Computed values

compound	space group	system	functional	remark	result
gaseous GeMe3I	-	name: iodotrimethylgermane	ωB97M-V without VV10//ωB97X-D3(BJ)	-	dipole moment 2.88 D
an O vacancy near the interface of amorphous SiO2 on amorphous InGaZnO4	-	6.4 Å into the amorphous InGaZnO4 from interface 1, at a site bonded to 1 Ga + 1 In + 1 Zn	DFT-r2SCAN	one site in one model; shallow levels aren't counted; a nearby site is lower; a lower state of another sort isn't counted; a lower structure may be missing	stable charge across the gap of amorphous InGaZnO4 2 e
the gas-phase ion-pair formation e⁻ + CH2FI → CHFI⁺ + H⁻ + e⁻	-	-	ωB97M-V//ωB97X-D3(BJ)	not checked against measurements	thermochemical threshold energy at 0 K 11.51 eV
zinc-blende AlAs	F-43m, #216	substitutional S on the As site (SAs), charge +1, no free-carrier scattering, 1e20 defects/cm³	PBEsol (partly with r2SCAN force constants) + T-matrix and Boltzmann transport	the same calculation in r2SCAN missed its lab check on dopants that give free carriers; the defect's scattering is probably a little low	mean phonon-defect scattering rate (0.5 THz) 0.0067 ns⁻¹; mean phonon-defect scattering rate (1 THz) 0.12 ns⁻¹; mean phonon-defect scattering rate (1.5 THz) 0.71 ns⁻¹; mean phonon-defect scattering rate (2 THz) 4.2 ns⁻¹; mean phonon-defect scattering rate (3 THz) 44 ns⁻¹; mean phonon-defect scattering rate (4 THz) 77 ns⁻¹
tetragonal ZrO<sub>2</sub>:La,Nb (P42/nmc, 6.25% La and 6.25% Nb relative to all cations)	-	clamped to the polar phase's (001) plane at 0% biaxial strain, in its own lowest orientation, one quasi-random Zr28La2Nb2O64 cell	r2SCAN+rVV10	this method missed its lab check	mean static permittivity (at fixed strain) 48.0; static permittivity normal to the film (at fixed strain, with its fourfold axis in the film's plane) 59.8; lowest principal static permittivity (at fixed strain) 20.2; middle principal static permittivity (at fixed strain) 59.3; highest principal static permittivity (at fixed strain) 64.3
rhombohedral LaAlO<sub>3</sub>	R-3c, #167	substitutional Ru on the Al site (RuAl)	DFT-HSE06	-	highest stable charge 2 e; lowest stable charge -1 e
Al<sub>2</sub>O<sub>3</sub> on In<sub>3</sub>GaZn<sub>2</sub>O<sub>8</sub> (both amorphous)	-	Ga atom (bonded to 4 O at 1.79 to 1.89 Å; 2.5 Å from the defect's centre; 0.7 Å into the amorphous In3GaZn2O8 from the interface) at an O vacancy with added H (charge +3; 2.2 Å into the amorphous In3GaZn2O8 from the interface) in a stack	HSE06 ΔSCF	atoms' shifts narrowly missed their lab check; one small model of the interface; includes a wider rearrangement of the stack; atoms move off their sites; the passivant doesn't stay bonded at the defect	core-level Ga 2p binding-energy shift (relative to the mean line inside the amorphous In3GaZn2O8 without the defect) 0.26 eV
amorphous In-Ga-Zn oxide (In:Ga:Zn = 4:2:3)	-	In atom (bonded to 5 O; 2.97 Å from the defect) at an O vacancy holding two H (charge +2; as one H on metal and a hydroxyl; the missing O was bonded to 3 In; nearest metals In at 2.0 Å, In at 2.2 Å, In at 2.2 Å, Ga at 3.0 Å and Zn at 3.1 Å)	LAK on r2SCAN geometries	such values missed their lab check, which had only other elements; a learned potential made the glass	quadrupole coupling C_Q of ¹¹⁵In 200 MHz